CsNiBr3 (P63/mmc): calculated and measured properties

Curie-Weiss temperature. Calculations give -30 K with r2SCAN+U+rVV10 and -40 K with r2SCAN+rVV10 fit to orders. Experiment gives -101 K, -95 K and -85 K.